Computed values

HSE06 run on monoclinic ordered Cs0.4Li0.6At(010) surface (space group C2/m), film thickness 7.2 Å finished: calculated band gap = 3.63 eV
LDA run on trigonal AlF6MnTl (space group P312), O-on-F substitution (OF), 1 of 18 replaced finished: calculated gap between filled and empty levels = 0.951 eV
PBEsol run on BaAu3Ge (space group C2/m), Sb substituting for Ge, 1 in 6 finished: density of states within about 0.4 eV of the Fermi level = 0.389 states/eV per atom
rev-vdW-DF2 run on tetragonal CaLa2NSb (space group P4/mmm), neutral La-on-Ca antisite defect (LaCa), relative to the pure elements, supercell of 40 atoms finished: formation energy = -0.11 eV
PBEsol run on CuFeSb, (11-20)-oriented film, thickness of about 8 Å, with substitution of the outermost Cu by Au finished: mean distance to the nearest neighbour = 2.502 Å, height between the outermost atoms = 7.108 Å, distance from a replaced site to the nearest atom of the rest of the film = 2.559 Å
HSE06 run on HfNb2TiO8 (space group C2), neutral O vacancy (next to 2 Nb and 1 Ti), 36-atom cell, from the pure elements (remark: doubtful: it includes the strain energy of another functional's geometry) finished: formation energy = 4.84 eV
PBEsol run on SnGeTe2 (space group C2), neutral Te-on-Ge antisite (site 1 of 3), 36-atom cell, from the pure elements (remark: doubtful) finished: formation energy = 0.71 eV
HSE06 run on tetragonal Co4Fe5Ni(110) surface (space group P4/m), film thickness 8.8 Å finished: work function = 4.02 eV
PBEsol run on SrRuZnP (space group P4/nmm) finished: density of states within about 0.4 eV of the Fermi level = 0.453 states/eV per atom
MS-B86bl run on Sn3CuO4, As substituting for O (next to 1 Cu) in a sheet, 25% As finished: density of states within about 0.4 eV of the Fermi level = 0.255 states/eV per atom
PBEsol run on monoclinic Ba2Bi2O2Te3(010) surface (space group C2/m), film thickness 8.7 Å finished: electron affinity = 3.23 eV
HSE06 run on orthorhombic Ir2Si(100) surface (space group Pnma), film thickness 13.1 Å finished: density of states within about 0.2 eV of the Fermi level = 0.372 states/eV per atom
r²SCAN run on triclinic AlIn2Sb3 (space group P1) finished: density of states within about 0.4 eV of the Fermi level = 0.364 states/eV per atom
revPBE0 run on cubic BFN (space group Fm-3m), Ta-on-Nb substitution (TaNb), 1 of 4 replaced (remark: not the ground state) finished: calculated widest gap near the Fermi level = 3.462 eV, calculated gap between filled and empty levels = 3.462 eV, net spin moment of the cell = 19.99 μB, largest spin moment on one atom = 4.245 μB
PBEsol run on orthorhombic AuBr3Cs4 (space group Cmmm), neutral Br-on-Au antisite defect (BrAu), relative to the pure elements, supercell of 32 atoms finished: formation energy = -3.59 eV
rev-vdW-DF2 run on orthorhombic BiIn2Pd8 (space group Cmmm), Zn-on-In substitution (ZnIn), 1 of 6 replaced finished: density of states within about 0.4 eV of the Fermi level = 0.556 states/eV per atom
WC run on trigonal CaHSbZn (space group P3m1), neutral vacancy on the Sb sublattice (VSb), periodic cell with 36 atoms finished: calculated widest gap near the Fermi level = 0.477 eV, calculated gap between filled and empty levels = 0.000 eV
LDA run on CsCl-type AlY finished: density of states within about 0.4 eV of the Fermi level = 0.440 states/eV per atom
rVV10 run on Pt4S5Te3 (space group Pm), neutral S vacancy (site 5 of 5), 24-atom cell finished: density of states within about 0.4 eV of the Fermi level = 0.350 states/eV per atom
LDA run on orthorhombic Cd4HgS4Te(100) surface (space group Imm2), film thickness 8.5 Å (remark: doubtful: it includes the strain energy of another functional's geometry) finished: surface energy = 0.45 J/m²
HSE06 run on hexagonal Ga2VZr6(10-10) surface (space group P-62m), film thickness 6.5 Å finished: density of states within about 0.2 eV of the Fermi level = 1.072 states/eV per atom
PBEsol run on orthorhombic CdHgMgS3(010) surface (space group Imm2), film thickness 4.1 Å finished: ionization potential = 5.91 eV
LDA run on orthorhombic As5Ga7Sb2 (space group Imm2), neutral vacancy on the As sublattice (VAs) (site 1 of 3), periodic cell with 28 atoms (remark: doubtful) finished: net spin moment of the cell = 0.232 μB, largest spin moment on one atom = 0.057 μB
TASK run on monoclinic IrSiTe(010) surface (space group P21/c), film thickness 9.4 Å finished: ionization potential = 4.90 eV